At the PBEsol+SOC level, a Cd_Sb center in AmSb in R3̄m, rhombohedral (1 in every 14 substituted) shows a M_tot per cell of 0.000 μB, a largest atomic spin magnetic moment of 6.031 μB and a largest single-atom μ_orb (magnitude) of 1.098 μB.